DFT results

r2SCAN+rVV10 run on wurtzite Al0.75Sc0.25N(0001) capacitor with short-circuited Cu(111) electrodes, 8 cation layers, cation-ordered alloy with the minority species in zigzag chains, face-centered cubic Cu strained into lattice match with the film, sharp-interface monodomain model, layers indexed from the interface at the tail of P (remark: not checked against measurements) finished: local density of states at the Fermi energy in cation plane 1 = 0.0089 per eV per cation, local density of states at the Fermi energy in cation plane 2 = 0.0020 per eV per cation, local density of states at the Fermi energy in cation plane 3 = 0.00017 per eV per cation, local density of states at the Fermi energy in cation plane 4 = 4.5e-05 per eV per cation, local density of states at the Fermi energy in cation plane 5 = 0.00015 per eV per cation, local density of states at the Fermi energy in cation plane 6 = 0.00067 per eV per cation
r2SCAN + Landauer transport run on Σ17 (530)[001] symmetric tilt grain boundary in C11b WSi2 (remark: this method missed its lab check on pure metals' clean boundaries; sensitive to the cell, as the crystal has few channels; may not be converged) finished: specific resistance = 8.55 fΩ m², average reflection probability R = 53.0 %, Landauer conductance per unit cross-sectional area = 0.06194 ×10¹⁵ S/m²
RPBE + a Boltzmann size-effect model run on cubic RhSi (P213), orientation-averaged, single crystal, diffuse surface scattering (p = 0) (remark: not checked against measurements; its bulk resistivity comes from a calculation that missed its lab check; leaves out conduction by topological surface states) finished: 295 K resistivity of a 5 nm-thick film = 146 μΩ cm, 295 K resistivity of a 10 nm-thick film = 111 μΩ cm, 295 K resistivity of a 20 nm-thick film = 91.2 μΩ cm, 295 K resistivity of a 50 nm-thick film = 78.5 μΩ cm
rev-vdW-DF2 run on the reaction Al(C2H5)(dmap)* → Al(C2H5)* + dmap* on Al/Ni-terminated NiAl(110), dmap: 1-dimethylamino-2-propoxide (remark: DFT didn't follow the whole path) finished: transition-state Al–O bond length for the bond being broken = 2.82 Å, imaginary frequency of the transition state (magnitude, rigid slab) = 99 cm^-1, net adsorbate charge at the transition state from Bader analysis = -0.17 e, zero-point energy correction to the forward activation energy = -0.04 eV
r2SCAN+rVV10 run on rutile TiO2 with 1 W for Ti and 2 N for O in 8 formula units, lowest arrangement found, stress-free, space group Cm, the ideal rutile cell's axes a ≤ b (remark: this method missed its lab check; the cell is polar, so this may be a frozen ferroelectric's response; undoped rutile TiO2 comes out much too soft) finished: wavenumber of the soft transverse optical phonon polarised along a = 44 cm^-1, ω_soft (E ∥ b) = 44 cm^-1, frequency of the c-polarised soft phonon = 61 cm^-1, a-axis soft-mode contribution normalized to the a-axis ionic dielectric constant = 0.41, soft-mode share of the b-axis lattice permittivity = 0.41, proportion of the ionic dielectric response along c arising from the soft phonon = 0.22
r2SCAN+rVV10 run on amorphous WO3 with 4.1 OH per nm² (a model of tungsten's native oxide), reaction MoCl5 → MoCl4* + Cl* at a full inhibitor layer of bis(dimethylamino)dimethylsilane (bound by SiMe2(NMe2)2 + 2 H* → SiC4H13N* + C2H7N; 2.0 per nm²), 1.46 nm² cell (remark: not checked against measurements; a product has no bond to the surface, and might desorb; one patch of a glass that a learned potential made; other bonds change too; the reference layer relaxed to a lower form) finished: ΔE, separated reactants → adsorbed products = -1.15 eV
rev-vdW-DF2 run on dissociation of adsorbed HCOOH into adsorbed CHOH and O on O-precovered Mo(110) (10.7 O atoms per nm²), in-plane cell area 1.12 nm² (remark: the layer has a lower arrangement that the search missed; the barrier may be far too high, as the path may not begin at the reactant's lowest pose; counts from the reactant's rearranged layer; the top may be too high, as its layer is in a higher form than the reactant's) finished: transition-state O–C bond length for the bond being broken = 1.71 Å, imaginary frequency of the transition state (magnitude, rigid slab) = 202 cm^-1, net adsorbate charge at the transition state from Bader analysis = -0.78 e, zero-point energy correction to the forward activation energy = -0.04 eV
r2SCAN ΔSCF on r2SCAN+rVV10 geometries run on bare W(110) slab, F atom (bonded to 2 W of the surface) of the adsorbed product of the step MoF6 → MoF5* + F*, adsorbed at an areal density of 0.88/nm² (remark: not checked against measurements; the product may have lower forms) finished: F 1s binding energy shift relative to F bonded to Mo in gas-phase MoF6 (work function of the adsorbate-free surface added) = -3.89 eV, F 1s CLS in the initial-state approximation, relative to F bonded to Mo in gas-phase MoF6, after addition of the adsorbate-free slab's work function = -1.02 eV, final-state effect on the F 1s core-electron binding energy shift from F bonded to Mo in gaseous MoF6, with energy scales aligned by adding the adsorbate-free surface's work function = -2.87 eV
PBE0-D3(BJ)//ωB97X-D3(BJ) run on the gas-phase dissociative ionization e⁻ + TiCpH3 → TiH3⁺ (rearranged) + Cp + 2 e⁻ (remark: not checked against measurements) finished: thermochemical threshold at 0 K = 10.91 eV
HSE06-D3(BJ)//r2SCAN+rVV10 run on a-SiO2 surface at a coverage of 4.1 Si-CH3 nm⁻², etch step (*O)3Si(CH3) + HF(g) → (*O)3SiF + CH4(g) (HF replacing CH3), initial d(Si-O) = 1.61, 1.64, 1.66 Å and d(Si-C) = 1.84 Å at the reacting Si, 1.84 Å bond broken, cell area 1.45 nm² (remark: one patch of a glass that a learned potential made; one site of one small amorphous model) finished: calculated energy gap E_g of the thin slab with its surface states prior to the reaction = 6.96 eV, E_HOMO (slab, before reaction, vs. vacuum) = -7.94 eV, vacuum-referenced lowest unoccupied eigenvalue of the slab prior to the step = -0.98 eV, calculated thin-slab bandgap (transition state, surface states included) = 6.91 eV
ωB97M-V//r2SCAN+rVV10 run on H/Si(111), reaction PH3(g) + H* → PH2* + H2(g) (exchange with a surface group; the two bonds swap partners) at a surface Si atom, A = 1.15 nm² per surface cell (remark: not checked against measurements) finished: surface reaction barrier from the adsorbed reactant, E_act = 2.47 eV, apparent activation energy (TS relative to the separated reactants) = 2.31 eV, reverse barrier from the adsorbed products = 2.61 eV, overall reaction barrier, maximum energy rise from any state to a subsequent state, including product desorption = 2.47 eV
HSE06 on r2SCAN geometries run on reduced-density amorphous InGaZnO4 (ρ = 5.24 g cm⁻³), O atom (bonded to 1 In and 3 Zn; 3.75 Å from the defect) at an O vacancy (charge +2; the missing O was bonded to 1 In, 1 Ga and 1 Zn; nearest metals In at 2.6 Å, Zn at 2.9 Å and Zn at 3.4 Å) (remark: such values missed their lab check; a learned potential made the glass; includes a lasting rearrangement of the glass) finished: ¹⁷O C_Q = 2.10 MHz